Computed values

Crystal & Symmetry & Functional & Remark & Result \\
\hline
cubic Zr3VRu4 & Im-3m, no. 229 & AM05 & - & net spin moment 0.08 Bohr magnetons per atom \\
orthorhombic In5AlP6 & Pmm2, no. 25 & r2SCAN & without LO-TO splitting & highest phonon wavenumber at q = 0 (without LO–TO splitting) 416 1/cm \\
monoclinic Cs2CaZn2Se3S & Cm, no. 8 & PBEsol & - & calculated smallest valence-to-conduction band gap at the same k-point 1.962 eV \\
monoclinic PbSnSSe & P21/m, no. 11 & PET-OMAD-S (machine-learned potential) & - & formation energy per atom -0.49 eV atom⁻¹ \\
tetragonal InB3As4 & P-4m2, no. 115 & LDA & without LO-TO splitting & highest phonon wavenumber at q = 0 (without LO–TO splitting) 671 1/cm \\
hexagonal NaCaP & P-62m, no. 189 & TASK & - & conduction-band effective mass 0.43 m_e \\
orthorhombic Rb3KH4 & Cmmm, no. 65 & LDA & - & bulk elastic modulus 19 GPa \\
Cs2SnBr2Cl2I2 & Fmmm & PET-OMat-S+D3(BJ) (machine-learned potential) & - & formation energy per atom -1.54 eV atom⁻¹ \\